First-principles data

HSE06@PBE gives GeSi7 in Cm, No. 8 a computed bandgap of 1.10 eV.

B1WC gives CCl3F in Pnma, No. 62 (at 6 GPa) a computed bandgap of 6.43 eV.

hybrid DFT (HSE06) gives Zr6InSi in P-6m2 a computed bandgap of 0.00 eV.

r²SCAN+rVV10 predicts that intermetallic Au2CuGa in Fm-3m, No. 225 has a computed bandgap of 0.00 eV.

SCAN+rVV10 gives intermetallic Pd3In in Fm-3m, No. 225 a computed bandgap of 0.00 eV.

HSE06+D3(BJ) gives C6H2I2N2O in P2_12_12_1, No. 19 a computed bandgap of 2.51 eV.

DFT (PBEsol) predicts that YZrSbO6 in P-31m, No. 162 has a computed bandgap of 2.00 eV.

hybrid DFT (HSE06) gives Zr3MoC4 in I4/mmm (on the lattice of Ti3MoC4) a computed bandgap of 0.00 eV.